Simulation summary

r2SCAN predicts that tetragonal Nd2WC2 in P42/mnm, #136 has a bulk elastic modulus of 139 GPa.
r2SCAN predicts that tetragonal CaAg6Ge2 in P4/mmm, #123 has a bulk elastic modulus of 82 GPa.